First-principles data

| Compound | Case | Theory | Remark | Shift of the vacuum level by the adsorbate (relative to the adsorbate-free surface) [eV] |
|---|---|---|---|---|
| SiO2 (amorphous, 4.1 surface OH per nm²) | intact adsorbed SiMe3(OMe), coverage 0.69 per nm² | r²SCAN on r²SCAN+rVV10 geometries | one small patch, and a learned potential made the glass; the surface is metastable, as it has a lower form | -0.08 |